Simulation summary

DFT (r2SCAN) predicts that the niobium sulfide Nb3S4 (space group Pmma, orthorhombic) has a volumetric mass density of 5.44 g/cc, an energy above the convex hull of competing phases of 50 meV atom⁻¹, a cohesive energy of the solid of 5.70 eV atom⁻¹ and a density of states at the Fermi level of 0.18 per eV per atom.

r2SCAN+rVV10 predicts that the nickel scandium telluride Ni2Sc2Te5 (space group C2/m, monoclinic) has a volumetric mass density of 6.00 g/cc, an energy above the convex hull of competing phases of 52 meV atom⁻¹, a cohesive energy of the solid of 4.26 eV atom⁻¹ and a density of states at the Fermi level of 0.36 per eV per atom.

DFT (r2SCAN) predicts that the scandium niobium nitride ScNb2N3 (space group C2/m, monoclinic) (spin-unpolarized) has a volumetric mass density of 6.42 g/cc, a cohesive energy of the solid of 6.72 eV atom⁻¹ and a density of states at the Fermi level of 0.278 per eV per atom.

DFT (r2SCAN) predicts that SrCoSb2S5 (space group P2_1/c, monoclinic) has a volumetric mass density of 4.10 g/cc, an energy above the convex hull of competing phases of 50 meV atom⁻¹ and a cohesive energy of the solid of 3.74 eV atom⁻¹.

DFT (r2SCAN) gives the Hf-Ru-Cu compound HfRu5Cu2 (space group Pma2, orthorhombic) a volumetric mass density of 11.99 g/cc, an energy above the convex hull of competing phases of 222 meV atom⁻¹, a cohesive energy of the solid of 5.70 eV atom⁻¹ and a density of states at the Fermi level of 0.87 per eV per atom.

r2SCAN+rVV10 gives the lanthanum zinc nickel sulfide La2ZnNiS6 (space group Pc, monoclinic) a volumetric mass density of 4.71 g/cc, an energy above the convex hull of competing phases of 79 meV atom⁻¹, a cohesive energy of the solid of 4.88 eV atom⁻¹ and a density of states at the Fermi level of 0.07 per eV per atom.

r2SCAN+U predicts that the barium iron titanium oxide BaFe2TiO6 (space group R3m, rhombohedral) has a volumetric mass density of 5.49 g/cc and an energy above the convex hull of competing phases of 27 meV atom⁻¹.

r2SCAN+rVV10 predicts that the sodium indium aluminum selenide NaIn3Al4Se8 (space group P1, triclinic) has a volumetric mass density of 4.56 g/cc, an energy above the convex hull of competing phases of 42 meV atom⁻¹ and a cohesive energy of the solid of 3.74 eV atom⁻¹.